- Sr2CaAs2 in Ibam, (010) surface: r2SCAN+rVV10 ionization potential (IP) 3.78 eV
- ThCu4Au in F-43m: r²SCAN magnetization M 0.00 μB per atom
- Ba4Ga2O7 in P21/c: HSE (remark: without LO-TO splitting) ω_max(Γ) 707 1/cm
- Mn4FeGe in C2/m, wavelength: 633, thickness: 10: r2SCAN, for the best-conducting or the mean polarisation (remark: above a zero of ε1 at 0.50 eV that is too damped to count) lowest plasmon energy ħω_p (highest-conductivity or averaged polarization) 15.73 eV
- kesterite Ag2ZnGeS4 in I-4: strained cells' levels (r2SCAN, without spin-orbit coupling) deformation potential E_def of the valence band 2.7 eV
- Y3NiZn3Ge2 in P-62m: r²SCAN ρ_calc 6.51 g/cm³, signed distance to the hull of all other phases (positive above) -14 meV atom⁻¹, cohesive energy E_c 3.95 eV atom⁻¹, total DOS at the Fermi energy 0.36 per eV per atom
- BaNb7O9 in P4/mmm, gap: HSE06, wavelength: 365, period: 100, width: 30, height: 150: Meep, on PBEsol polarization extinction ratio (PER) of the wire grid at 365 nm 17.8 dB, wire grid polarizer transmission (365 nm) 63 %
- X2-Y2SiO5: r2SCAN+rVV10 ρ_calc 4.49 g/cm³, signed distance to the hull of all other phases (positive above) -35 meV atom⁻¹, cohesive energy E_c 7.17 eV atom⁻¹; vs measured: density 4.54 g/cm³